DFT results

Within transition-state theory on HSE06-D3(BJ)//r2SCAN+rVV10, the reaction O-H* + WCl5 → O-WCl4* + HCl at a full inhibitor layer of (dimethylamino)trimethylsilane (bound by SiMe3(NMe2) + H* → SiC3H9* + C2H7N; 2.8 per nm²) on amorphous SiO2 with 4.1 OH per nm² (1.45 nm² cell, gas at 10 Pa) (remark: not checked against measurements; one patch of a glass that a learned potential made; the slab has a lower form; with estimated vibrations) is found to have a log10 of the net turnover frequency in s⁻¹ at 250 °C, neglecting competing reactions of -16.3, a log10 of the net turnover frequency in s⁻¹ at 400 °C, neglecting competing reactions of -12.7 and a log10 of the net turnover frequency in s⁻¹ at 550 °C, neglecting competing reactions of -10.4.